Calculated properties

Formula & Symmetry & Case & Functional & Remark & Result \\
\hline
orthorhombic GeSe & - & nickel interstitial & r²SCAN+rVV10 with HSE06 band edges & a lower state may be missing & zero-phonon line energy E$_{ZPL}$ for capture of an electron by the defect with charge +1 0.91 eV; reorganisation energy λ for electron capture by a centre of charge +1 0.23 eV; mean phonon energy of the q → q − 1 electron-capture transition with q = +1 18 meV; lower limit on the Huang–Rhys factor for electron capture by a center of charge +1 12.5; configuration-coordinate crossing-point barrier for electron capture by the +1 charge state 0.51 eV; emission linewidth at room temperature for electron capture by the +1 charge state 0.26 eV \\
ZnInGaO$_4$ & R3m & substitutional rhodium impurity at the gallium site & DFT-HSE06 & - & zero-phonon line energy E$_{ZPL}$ for capture of an electron by the defect with charge +1 1.99 eV; reorganisation energy λ for electron capture by a centre of charge +1 0.76 eV; mean phonon energy of the q → q − 1 electron-capture transition with q = +1 75 meV; lower limit on the Huang–Rhys factor for electron capture by a center of charge +1 10.0; configuration-coordinate crossing-point barrier for electron capture by the +1 charge state 0.50 eV; free-to-bound emission peak (radiative electron capture, initial q = +1) 1.23 eV \\
α-Al2O3 & R-3c & interstitial Ag & r²SCAN with HSE06 band edges & a lower state may be missing; the guest may have taken a host atom's site & zero-phonon line energy E$_{ZPL}$ for capture of an electron by the defect with charge +2 5.35 eV; reorganisation energy λ for electron capture by a centre of charge +2 1.38 eV; mean phonon energy of the q → q − 1 electron-capture transition with q = +2 77 meV; lower limit on the Huang–Rhys factor for electron capture by a center of charge +2 18.1; configuration-coordinate crossing-point barrier for electron capture by the +2 charge state 2.85 eV; emission linewidth at room temperature for electron capture by the +2 charge state 0.81 eV \\
tetragonal BaTiO3 & P4mm & W on Ba's site & DD-RSH-CAM & the perfect host is probably unstable at 0 K & ZPL energy for hole capture by the +3 charge state 2.71 eV; reorganization energy for hole capture by the q = +3 defect 0.91 eV; mean phonon energy E$_{ph}$ for capture of a hole by the +3 charge state 81 meV; classical NMP hole-capture barrier (initial charge state +3) 0.90 eV; luminescence band maximum for radiative capture of a hole by the defect with charge +3 1.81 eV; PL FWHM (300 K, hole capture, initial charge +3) 0.67 eV \\